compound	symmetry	system	functional	remark	result
gas-phase reaction Hf(CH3O)(MeCp)2(CH3) + Si(O)(OSiH3)2 → Hf(OSi(OSiH3)2(cyclo[C(CH3)CHCHCHCH]))(CH3O)(MeCp)(CH3)	-	second reactant: a molecular model of a silanone, which is an Si=O; surface modeled: silica	r²SCAN-D4//ωB97X-D3(BJ)	not checked against measurements	Δ$_{r}$H(298 K) -240.9 kJ mol⁻¹
Ag	Fm$\bar{3}$m	Fe diffusion by exchange with a vacancy, on Ag's site, paired with a vacancy of Ag	DFT-r2SCAN	-	net atomic charge of Fe from Bader analysis, lowest-energy state 0.52 e; magnetic moment of Fe in the lowest-energy state 3.14 μ_B; ground-state relaxation volume -9.0 Å3; shortest Fe-Ag distance in the lowest-energy state 2.84 Å
the reaction Al(CH3)* → Al* + CH3* on Al/Ir-terminated IrAl(110) precovered with 9.8 Al per nm²	-	1.02 nm² cell	r²SCAN+rVV10//rev-vdW-DF2	the same calculation in rev-vdW-DF2 missed its lab check on clean surfaces' barriers; an adsorbed state may be short-lived; the search may have missed a lower arrangement of the layer	reaction barrier measured from the adsorbed reactant 0.38 eV
clean tungsten (110) surface	-	ordered monolayer of the thiol C6HF5S (R-SH → RS* + ½ H2, R = pentafluorophenyl), 2.83 molecules per nm², 1 per cell	rev-vdW-DF2	not checked against measurements; a packing with broken molecules is lower, so the layer may not last	average reaction energy per adsorbate (uncoated surface and gas as reference, negative = favourable) -2.68 eV; energy change per unit area on reaction of the gas with the uncoated surface (negative if energy is released) -7.6 eV/nm²
4H-SiC	P6$_{3}$mc	complex of a vacant Si site and a P atom occupying a Si lattice site ($\mathrm{Va_{Si}}$–$\mathrm{P_{Si}}$), 4H polytype, charge -1, Cs symmetry	HSE06 at r²SCAN's lattice	-	shortest P–C bond length at the defect 1.696 Å
a regular As-As bond near the interface of Al2O3 on As-terminated GaAs(001)	-	1.5 Å into the GaAs from interface 2, the lower As-terminated (001) face of GaAs against Al2O3, total charge +1, reaction: among the atoms of As-H-As, a step that breaks As-H, As-As and O-Al and forms As-As, As-Al and O-H	DFT-r2SCAN	one path at one site in one model; a more direct path may be much lower; an end point may not be fully relaxed; more than one step, with one saddle converged; not checked against measurements	activation barrier in the forward direction 2.41 eV
N vacancy plus O close to the interface between SiO$_{2}$ and a polar face of GaN	-	5.9 Å into the GaN from interface 2, the N face, (000-1), of GaN against SiO2	DFT-r2SCAN	one site in one model; shallow levels aren't counted	stable charge state across the GaN band gap 1 e
Rh(CH2CHCH2)(CO)2 adsorbed on Si-terminated MnP-type RhSi(011) (axes b < a < c) precovered with 12.6 H per nm²	-	1.58 nm² cell	rev-vdW-DF2	the layer rearranges into a higher form than its reference, and a lower one may exist	d(Rh_ads–Si_surf), shortest 2.52 Å; shortest Rh-Rh bond length at the adsorbate/surface interface 2.77 Å; d(C_ads–Si_surf), shortest 1.93 Å; d(C_ads–Rh_surf), shortest 2.04 Å; longest intra-adsorbate Rh-C bond length 2.33 Å; maximum C-C bond length within the adsorbate 1.50 Å
Si(100)-(2×1) with one OH and one H coadsorbed on each dimer in a non-alternating arrangement along the row	-	surface O atom (bonded to H and Si, and to In of the adsorbate; donating an H bond to O; 0.1 Å below the adsorbate-free surface's top heavy atom) beside intact adsorbed InCl3, coverage 0.85 per nm²	PBEsol ΔSCF on r²SCAN+rVV10 geometries	its lab check passed, but had no case like this; the surface is metastable, as it has a lower form	O 1s BE (vs. E$_{vac}$ of the adsorbate-free surface, one-point calibration to experiment) 537.22 eV
alpha-quartz GeO2	P3121	Hf on Ge's site next to Hf on Ge's site, charge +1, spin 1/2, about C1 symmetry	DFT-HSE06	a lower, rearranged state exists	total net spin on germanium atoms 0.00 electrons; total net spin on hafnium atoms -0.03 electrons; total net spin on oxygen atoms 1.03 electrons
metathesis reaction SiF$_{4}$ + BBr$_{3}$ → SiBrF$_{3}$ + BBr$_{2}$F in the gas phase	-	-	r²SCAN-D4//ωB97X-D3(BJ)	not checked against measurements	Δ$_{r}$H(298 K) -5.9 kJ mol⁻¹
F-43m AlP host with selenium incorporated at 3.12% of the phosphorus lattice positions (7.6×10²⁰ cm⁻³)	-	periodic array of neutral dopants, at the undoped r2SCAN lattice, no spin-orbit coupling	HSE06 on r²SCAN geometries	this method missed its lab check	calculated band gap change of the undoped host at the same electron concentration in a jellium background -0.039 eV; optical effective mass of the undoped host with the same number of electrons added in a jellium background 0.403 mₑ; unscreened plasma energy E$_{p}$ of the undoped host with an equal conduction-electron density on a uniform positive background 1.61 eV
amorphous In-Zn oxide (In:Zn = 1:2)	-	O atom (bonded to 4 Zn; 2.83 Å from the defect) at an O vacancy holding one H (charge -1; as H on metal; the missing O was bonded to 4 Zn; nearest metals Zn at 1.7 Å, Zn at 1.7 Å, Zn at 1.9 Å, Zn at 2.3 Å and Zn at 3.2 Å)	HSE06 on r²SCAN geometries	such values missed their lab check; a learned potential made the glass; it may ionize in a larger cell; metals trap two of the electrons, and in HSE06 such forms are almost never as stable as charge +1	¹⁷O C_Q 4.84 MHz
amorphous SiO$_{2}$ with 4.1 OH/nm²	-	band of the bend of OH bonded to Si (mixed with the Si-O stretch of OH bonded to Si; 2 modes per cell) at the reacting site before the step O-H* + O-HfI3* → (O)2HfI2* + HI (earlier: HfI4 binds at O-H and loses I as HI), 1.5 nm² cell	r²SCAN+rVV10	such values missed their lab check in r2SCAN+rVV10; one small patch, and a learned potential made the glass	intensity-weighted band centre (harmonic) 910 cm-1
a shorted capacitor of polar (Pca21) Hf0.5Zr0.5O2 (001) between Ti-ended TiN(111) electrodes	-	8 cation planes thick, ordered alloy, rock-salt TiN strained to fit the film, abrupt single-domain model, polarization counted from cubic fluorite, with Nb in place of the metal of the electrode's first plane at its top interface, at the bottom electrode	PBEsol on r²SCAN+rVV10 geometries	the same calculation in r2SCAN+rVV10 missed its lab check; includes any change in the interface's bonding	Φ$_{n}$(P away from electrode) − Φ$_{n}$(P toward electrode) 0.51 eV
InGaZnO$_{4}$ (indium gallium zinc oxide)	P2/m	complex of a vacant Zn site and a Mg atom occupying a Zn lattice site ($\mathrm{Va_{Zn}}$–$\mathrm{Mg_{Zn}}$), with its cations ordered, net spin 1 μB at charge +1 and 0 μB at charge 0	HISS	one charge is never the lowest (negative U); such values missed their lab check	vertical optical emission energy, conduction band to defect, charge +1 before capture 0.49 eV; E$_{opt}$ (vertical), electron photoionization to the conduction band from charge 0 3.78 eV; vertical emission energy for radiative capture of a hole by the defect in charge state 0 0.26 eV; vertical photoionisation energy for hole release from charge state +1 3.56 eV
Zr at the (11-23)[1-100] symmetric tilt grain boundary in hcp Ru	-	one solute atom per 0.83 nm²	DFT-PBEsol	the same calculation in r2SCAN missed its lab check	minimum segregation energy over all sites, relative to a substitutional site in bulk Ru (negative if bound) -1.66 eV
a-In–Ga–Zn–O with cation ratio In:Ga:Zn = 1:1:2	-	Zn atom (bonded to 3 O; to 4 O without the defect; 2.27 Å from the defect) at an O vacancy (charge 0; the missing O was bonded to 2 In, 1 Ga and 1 Zn; nearest metals Ga at 1.6 Å, In at 1.9 Å, Zn at 2.3 Å, In at 2.7 Å and Ga at 3.0 Å)	HSE06 on r²SCAN geometries	such values missed their lab check; a learned potential made the glass; includes a lasting rearrangement of the glass	zinc-67 quadrupolar coupling C_Q 39.4 MHz
gas-phase dissociative ionization e⁻ + Pt(OH)(hfac) → Pt(hfac) + OH⁺ + 2 e⁻	-	hfac: hexafluoroacetylacetonato	ωB97M-V//ωB97X-D3(BJ)	not checked against measurements	thermodynamic threshold (T = 0 K) 16.35 eV
amorphous In-Ga-Zn oxide (In:Ga:Zn = 10:1:1)	-	O atom (bonded to 4 In; 3.34 Å from the defect) at an O vacancy holding one H (charge -1; as H on metal; the missing O was bonded to 3 In and 1 Zn; nearest metals In at 2.1 Å, In at 2.1 Å, Zn at 2.2 Å, In at 2.6 Å and Zn at 3.7 Å)	HSE06 on r²SCAN geometries	such values missed their lab check; a learned potential made the glass; it may ionize in a larger cell; metals trap two of the electrons, and in HSE06 such forms are almost never as stable as charge +1; the sign means little, as η is near 1	¹⁷O C_Q -2.66 MHz
wurtzite AlN	P63mc	O on N's site next to Si on Al's site, charge +1, spin 1/2, about Cs symmetry, nucleus: Al with 4 N at 1.87 to 1.92 Å, 3.02 Å from the atom with the most spin, mean of 2 alike	DFT-HSE06	this charge is never the stable one; the isotropic part lacks core polarization	isotropic hyperfine parameter a for ²⁷Al 30.2 MHz; b(²⁷Al) = (A$_{∥}$ − A$_{iso}$)/2 1.75 MHz
theta-Al$_{2}$O$_{3}$	-	complex of a Mg atom occupying an Al lattice site and a Hf atom occupying an Al lattice site ($\mathrm{Mg_{Al}}$–$\mathrm{Hf_{Al}}$), charge +1, spin 1/2, on the Al site with 6 O at a mean 1.93 Å and the Al site with 6 O at a mean 1.93 Å, about C1 symmetry, nucleus: Al with 6 O at 1.87 to 1.96 Å, 1.96 Å from the atom with the most spin	r²SCAN on HSE06 geometries	HSE06, which gave the structure, may spread the hole too far; the isotropic part lacks core polarization	isotropic hyperfine parameter a for ²⁷Al -13.3 MHz; b(²⁷Al) = (A$_{∥}$ − A$_{iso}$)/2 0.62 MHz
O-deficient t-ZrO$_{2}$ (P42/nmc) with 3.12% of O sites vacant and uncompensated	-	clamped to the polar phase's (111) plane at +2% biaxial strain, in its own lowest orientation, Zr32O62 cell	DFT-PBEsol	the same calculation in r2SCAN+rVV10 missed its lab check; the tetragonal cell has distorted in this method	film energy relative to the polar orthorhombic phase (Pca2_1) film 13.8 meV per formula unit
reaction AlH2(EtCp)* → AlH2* + (EtCp)* on Al-terminated Ni2Al3(10-11)	-	-	harmonic transition-state theory on optB88-vdW//rev-vdW-DF2	the same calculation in rev-vdW-DF2 missed its lab check on barriers	log₁₀(k_−1/s⁻¹), reverse step, per site with θ = 1 for each reacting adsorbate, T = 300 °C 5.2; log10 of the reaction probability per incident gas molecule at 300 °C 0.0
am-In$_{2}$O$_{3}$	-	O atom (neighbours In at 2.11 Å (which has 5 O), In at 2.14 Å (5 O), In at 2.33 Å (6 O), In at 2.39 Å (6 O); 2.53 Å from the defect) at an O vacancy (charge +2; the missing O was bonded to 3 In; nearest metals In at 2.3 Å, In at 2.3 Å, In at 2.6 Å, In at 3.0 Å and In at 3.5 Å)	r²SCAN with a full core hole	such values missed their lab check; a learned potential made the glass; includes a lasting rearrangement of the glass	change in oxygen K-edge X-ray absorption onset energy from that of the same atom without the defect -0.60 eV; O K-edge absorption centroid shift relative to the same atom without the defect 0.09 eV
short-circuited RuAl(110)/Hf$_{0.5}$Zr$_{0.5}$O$_{2}$(001)/RuAl(110) capacitor with a ferroelectric Pca2_1 film	-	8 cation planes thick, ordered alloy, CsCl-type RuAl strained to fit the film, abrupt single-domain model, polarization counted from cubic fluorite, with 1/2 O removed and 1/2 F added for each outermost cation at its top interface, polarized away from the top interface	LDA on r²SCAN+rVV10 geometries	the same calculation in HSE06 missed its lab check	n-type Schottky barrier with polarisation pointing away from the interface 1.23 eV; conduction-band offset from the electrode Fermi level (P toward the interface) 1.39 eV; hole injection barrier at the electrode from which the polarization points away 2.77 eV; p-type Schottky barrier with polarisation pointing towards the interface 2.61 eV
(001) superlattice composed of the perovskites SrTiO$_{3}$ and CaTiO$_{3}$	-	3 and 1 cation planes in turn, stress-free, space group Pmc21, pseudocubic axes a ≤ b, single domain at 0 K and fixed strain	r²SCAN+rVV10 with PBEsol's Born charges and ε∞	this method missed its lab check; functionals disagree over twofold along one direction; the cell is polar, so this may be a frozen ferroelectric's response; omits the quantum motion that keeps real SrTiO3 non-polar	directionally averaged static relative permittivity ε$_{r}$ 278; static dielectric constant perpendicular to the layers 424; static κ along the a axis 205; static dielectric constant along b 205; ε$_{c}$(0) 424
Ti on Ga's site with added H near the interface of amorphous Al2O3 on β-Ga2O3(-201)	-	2.3 Å into the β-Ga2O3 from interface 1	DFT-HSE06	one site in one model; its depth differs with its charge; not checked against measurements	binding energy (positive if bound) relative to interstitial H 4.3 Å into the β-Ga2O3 (Fermi level at the VBM of β-Ga2O3) -0.05 eV; binding energy (positive if bound) relative to interstitial H 4.3 Å into the β-Ga2O3 (Fermi level at mid-gap of β-Ga2O3) -0.05 eV; binding energy (positive if bound) relative to interstitial H 4.3 Å into the β-Ga2O3 (Fermi level at the CBM of β-Ga2O3) 0.13 eV
amorphous In-Ga-Zn oxide (In:Ga:Zn = 3:1:1)	-	Ga atom (bonded to 5 O at 1.85 to 2.01 Å), defect-free, quenched sample 8	HSE06 on r²SCAN geometries	such values missed their lab check; a learned potential made the glass; the sign means little, as η is near 1	nuclear quadrupole coupling constant C_Q of ⁷¹Ga 23.1 MHz
organosilicate glass (SiCOH) with one methyl group to each Si (modelled as Si22C22O33H66)	-	one NO molecule, at one cell's bottleneck, centred 1.91 Å from the nearest atom of the undisturbed glass, closest contact O to H 2.50 Å	r²SCAN+rVV10	not checked against measurements; the glass is a bond-switching model; the search can miss sites where the gas takes an electron or reacts; the top is approximate, as no saddle converged	E$_{a}$ for permeation (highest transition state on the easiest route through the glass vs. the free gas) -0.02 eV; overall diffusion barrier along the optimal minimum-energy path (MEP) through the glass, referenced to the lowest-energy site 0.25 eV; permeation-barrier zero-point correction ΔE$_{ZPE}$ 0.03 eV
intermediate complex in the gas-phase conversion of Pt(CH$_{3}$)$_{2}$(CO)$_{2}$ and Si$_{2}$H$_{6}$ into Pt(SiH$_{3}$)(CH$_{3}$)(CO)$_{2}$ and SiH$_{3}$CH$_{3}$	-	singlet, whose only reacting bonds are the old Pt-C and the new Pt-Si	PBE0-D3(BJ)//ωB97X-D3(BJ)	not checked against measurements	298 K enthalpy referenced to the isolated reactants -15.9 kJ mol⁻¹
V_O+2F near the interface of a-SiO$_{2}$ on a-InGaZnO$_{4}$ (model 2)	-	5.7 Å into the amorphous SiO2 from interface 2	DFT-r2SCAN	one site in one model; a lower state of another sort isn't counted; not checked against measurements	E$_{b}$ relative to 2 free F atoms (positive if bound), E$_{F}$ at the VBM of a-InGaZnO$_{4}$ 8.75 eV; binding energy against dissociation into 2 free F atoms (positive = bound), at E$_{F}$ = E$_{V}$ + E$_{g}$/2 of amorphous InGaZnO$_{4}$ 10.26 eV; E$_{b}$ relative to 2 free F atoms (positive if bound), E$_{F}$ at the CBM of a-InGaZnO$_{4}$ 11.77 eV